DFT results

Calculations on the bond-breaking step HCOOH* → COOH* + hydrogen adatom on rhodium (111) with a preadsorbed PF$_{3}$ density of 3.0 nm⁻² (1.01 nm² surface supercell) with optB88-vdW//rev-vdW-DF2 (remark: the same calculation in rev-vdW-DF2 missed its lab check on clean surfaces' barriers; any barrier to entering the layer is left out) yield an energy of the transition state relative to the gas-phase reactant of -0.42 eV.
Calculations on MoO$_{2}$I$_{2}$* → MoO$_{2}$I* + I* on Mo(321) precovered with 5.4 I/nm² (1.11 nm² surface supercell) with rev-vdW-DF2 (remark: this method missed its lab check on clean surfaces' barriers; the saddle has no imaginary mode on a rigid slab; the layer rearranges into a higher form than its reference, and a lower one may exist) yield an energy of the transition state relative to the gas-phase reactant of -2.66 eV and an energy of the transition state less that on the clean surface, both relative to the gas of 4.21 eV.
With rev-vdW-DF2, we obtain for the reaction Al(N(CH3)2)2(EtCp)* → Al(N(CH3)2)(EtCp)* + N(CH3)2* on Al-terminated Ni2Al3(10-11) (remark: this method missed its lab check; the barrier may be far too high, as the path may not begin at the reactant's lowest pose) an energy of the transition state relative to the gas-phase reactant of -2.57 eV.
Calculations on HCHO(ads) → CH$_{2}$(ads) + O(ads) on MeCp-covered Ir(111) (1.9 MeCp/nm²) (1.61 nm² surface supercell) with r²SCAN+rVV10//rev-vdW-DF2 (remark: the same calculation in rev-vdW-DF2 missed its lab check on clean surfaces' barriers; any barrier to entering the layer is left out) yield an energy of the transition state relative to the gas-phase reactant of -0.20 eV.
With optB88-vdW//rev-vdW-DF2, we obtain for the surface reaction IrF$_{6}$* → IrF$_{5}$* + F* over IrSi(011), Si-terminated, axes b < a < c, with a preadsorbed Si density of 7.6 per nm² (1.57 nm² surface supercell) (remark: the same calculation in rev-vdW-DF2 missed its lab check on clean surfaces' barriers; the surface itself rearranges; further bonds break past the saddle) an energy of the transition state relative to the gas-phase reactant of -6.12 eV.
Calculations on RuF5* → RuF4* + F* on Ru(0001) precovered with 13.8 Al/nm² (periodic surface cell of 1.02 square nanometres) with RPBE//rev-vdW-DF2 (remark: further bonds break past the saddle) yield an energy of the transition state relative to the gas-phase reactant of -5.30 eV and an energy of the transition state less that on the clean surface, both relative to the gas of -2.74 eV.
With RPBE//rev-vdW-DF2, we obtain for SiHCl$_{3}$* → SiCl$_{3}$* + H* on Br-precovered, Si-terminated NbSi$_{2}$(10$\bar{1}$2) (6.5 Br/nm²) (1.53 nm² surface supercell) (remark: the barrier may be too high, as the path starts above the reactants' lowest state; the surface itself rearranges; the layer rearranges into a higher form than its reference, and a lower one may exist) an energy of the transition state relative to the gas-phase reactant of 2.59 eV.
Calculations on H loss from Si$_{3}$H$_{8}$* to give SiH$_{3}$SiHSiH$_{3}$* and H* on the Si-terminated (112) facet of tetragonal-phase WSi$_{2}$ already carrying 14.5 F adatoms per nm² (1.24 nm² surface supercell) with rev-vdW-DF2 (remark: this method missed its lab check on clean surfaces' barriers; the layer has a lower arrangement that the search missed; the surface itself rearranges; counts from the reactant's rearranged layer; the top may be too high, as its layer is in a higher form than the reactant's; may include a further rebuilding of the surface) yield an energy of the transition state relative to the gas-phase reactant of 0.33 eV and an energy of the transition state less that on the clean surface, both relative to the gas of 0.56 eV.
Calculations on Si$_{2}$Cl$_{6}$(ads) → SiCl$_{2}$SiCl$_{3}$(ads) + Cl(ads) on Si-terminated tetragonal MoSi$_{2}$(112), CO-precovered at 8.1 nm⁻² (1.24 nm² surface supercell) with r²SCAN+rVV10//rev-vdW-DF2 (remark: the same calculation in rev-vdW-DF2 missed its lab check on clean surfaces' barriers; the layer has a lower arrangement that the search missed; the surface itself rearranges; the layer rearranges into a lower form than its reference; may include a further rebuilding of the surface; only an estimate, as no saddle converged) yield an energy of the transition state relative to the gas-phase reactant of 1.26 eV.
With optB88-vdW//rev-vdW-DF2, we obtain for the reaction AlCl3* → AlCl2* + Cl* on Al-terminated RuAl(100) precovered with 5.6 Cl per nm² (periodic surface cell of 1.07 square nanometres) (remark: the same calculation in rev-vdW-DF2 missed its lab check on clean surfaces' barriers; the saddle has no imaginary mode on a rigid slab; the search may have missed a lower arrangement of the layer; any barrier to entering the layer is left out) an energy of the transition state relative to the gas-phase reactant of -1.53 eV.
With RPBE//rev-vdW-DF2, we obtain for the reaction Co(iPr-dad)2* → Co(CH3CH(CH3)NCHCNCH(CH3)CH3)(iPr-dad)* + H* on Co/Si-terminated CoSi(100) precovered with 1.9 N(CH3)2 per nm² (1.56 nm² cell, iPr-dad: 1,4-diisopropyl-1,4-diazabutadiene) (remark: any barrier to entering the layer is left out; the top lies below the separated reactants or products) an energy of the transition state relative to the gas-phase reactant of 1.99 eV.
Calculations on the reaction Al(N(CH3)2)2(Cp)* → Al(N(CH3)2)2* + (Cp)* on Al/Cu-terminated θ-CuAl2(101) with RPBE//rev-vdW-DF2 (remark: the saddle has no imaginary mode on a rigid slab) yield an energy of the transition state relative to the gas-phase reactant of -0.19 eV.